First-principles data

formula & symmetry & system & measured & theory & result \\
\hline
hexagonal WSi2 & P6222 & -1% biaxial strain in the (10-10) plane & unstrained WSi2 (CrSi2 type (C40), P6222): density = 10.12 g/cm³ (X-ray density); unstrained WSi2 (hexagonal C40, P6222): a = 4.61, c = 6.415 Å & r2SCAN meta-GGA & c-axis lattice parameter 6.543 Å; D$_{calc}$ 10.11 g cm⁻³; ⟨d$_{NN}$⟩ 2.540 Å; min. W–1NN distance 2.553 Å; largest W–ligand distance in the first coordination shell 2.686 Å; strain perpendicular to the (10-10) plane 0.531 % \\
ordered GaP$_{0.6}$Sb$_{0.4}$ & R3m, rhombohedral & +1% equibiaxial strain in (11-20) & - & HISS & mean atomic volume 24 Å3/atom \\
HfNb$_2$N & P4/nmm, tetragonal & - & - & PET-OMat-S (machine-learned potential) & c$_{44}$ 27.34 GPa; isotropic Poisson ratio (VRH) 0.386; polycrystalline longitudinal sound velocity 4.989 km s⁻¹; transverse acoustic velocity v$_T$ in polycrystalline form 2.151 km s⁻¹; θ$_D$^el 291.5 K \\
TiNb$_2$Pt & Ama2, orthorhombic & - & - & mBEEF & computed band gap 0.0 eV \\